Computed values

Task: estimate the SevenNet-l3i5+D3(BJ) (machine-learned potential) result for Ge₂Sn₃SiN₈ [Pm].
Answer: bulk modulus 110 GPa

Task: estimate the PBEsol result for a Sn atom occupying a Ti lattice site in Sr₂TiFeO₆ [P4/mmm] (1 in 4).
Answer: lattice constant a 3.862 Å, lattice constant c 7.696 Å, mean distance from the doped site to its 6 nearest neighbours 2.021 Å and change in volume per atom 1.514 %

Task: estimate the r2SCAN result for B substituting for C in HfZr2CN2 [P-3m1] (1 in 4).
Answer: density of states within about 0.4 eV of the Fermi level 0.259 states/eV per atom

Task: estimate the PBEsol result for SrMnO₃ [P6₃/mmc] (remark: not the ground state).
Answer: density 5.213 g/cm³, mean distance to the nearest neighbour 2.053 Å, lattice constant a 5.395 Å, lattice constant c 4.817 Å and mean distance from Sr to its 12 nearest neighbours 2.811 Å

Task: estimate the PBE result for GaAlNP [P3m1].
Answer: formation energy -0.4 eV per atom

Task: estimate the PBE result for Zr₄Co₇Si₆ [Im3̄m] (remark: doubtful).
Answer: density of states within about 0.4 eV of the Fermi level 0.380 states/eV per atom

Task: estimate the r2SCAN result for a Bi atom occupying a Te lattice site (site 1 of 4) in Sb₄SeSTe₄ [P1] (1 in 12).
Answer: lattice constant a 4.210 Å, lattice constant b 7.362 Å, lattice constant c 10.76 Å, mean distance from the doped site to its 3 nearest neighbours 3.034 Å and change in volume per atom -0.867 %

Task: estimate the HSE06 result for ZnCuSi₂O₆ [Cm].
Answer: largest spin moment on one atom 0.638 μB

Task: estimate the GFN1-xTB (tight binding) result for a neutral Nb vacancy in NbWSSe3 [P3m1] (24-atom cell) (remark: doubtful: it relaxed to a cell whose proportions differ from the given one's by over 8%).
Answer: density of states within about 0.4 eV of the Fermi level 0.514 states/eV per atom

Q: What does r2SCAN give for LuZrPt₂Au₂ [Cm] (remark: doubtful: it includes the strain energy of another functional's geometry)?
A: The energy of mixing from LuZrAu4 and LuZrPt4 in the C2/m structure is -90.59 meV/atom.

Task: estimate the r2SCAN result for the TiNbRu₄Al₂(101̄0) surface [R3̄m] (6.2 Å film).
Answer: work function 4.2 eV

Task: estimate the LDA result for a neutral Mg-site vacancy (next to 12 Cu and 4 Mg) in Mg₃CdCu₈ [P4̄m2] (24-atom cell).
Answer: density of states within about 0.4 eV of the Fermi level 0.348 states/eV per atom

Task: estimate the PBE+D3(BJ) result for a neutral Ta-on-W antisite in WTaS₄ [P6̄m2] (24-atom cell).
Answer: density of states within about 0.4 eV of the Fermi level 0.436 states/eV per atom

Task: estimate the PW91 result for an As atom occupying a P lattice site in cristobalite-like BPO₄ (1 in 5).
Answer: calculated widest gap near the Fermi level 5.682 eV and calculated gap between filled and empty levels 5.682 eV

Q: What does r2SCAN give for Pd₃In [Pm3̄m] (remark: doubtful)?
A: The density of states within about 0.4 eV of the Fermi level is 0.628 states/eV per atom.

Q: What does PET-OMat-S+D3(BJ) (machine-learned potential) give for the Hf₄CP₄(100) surface [I4/mmm] (4.5 Å film)?
A: The surface energy is 1.0 J/m².